DFT results

Calculations on the (11-20) rhombohedral MgZn4S4Se surface (space group R3m) (3.9 Å film) with r²SCAN yield a mean distance to the nearest neighbour of 2.264 Å, a distance between the film's outermost nuclei of 2.482 Å and a shortest distance between two atoms of 2.221 Å.
With GGA-PBE, we obtain for the (100) orthorhombic TaNbAsP surface (space group Imm2) (5.1 Å film) a density of states within about 0.2 eV of the Fermi level of 0.818 states/eV per atom.